First-principles data

The Ca_Al–Hf_Al center in w-AlN (charge -1, spin 1/2, about C1 symmetry, nucleus: Al with 4 N at 1.84 to 1.93 Å, 3.07 Å from the atom with the most spin) was studied in r2SCAN on HSE06 geometries, where its ²⁷Al CQ equals -3.59 MHz and its net unpaired spin inside the atomic Voronoi polyhedron equals 0.114 electrons.